Computed values

* SrTe₂F₁₀ (space group C2/c): r2SCAN+rVV10 and r2SCAN Fröhlich α (electrons) 5.97, hole polaron coupling constant (Froehlich alpha) 8.93, ⟨ħω_LO⟩ 40 meV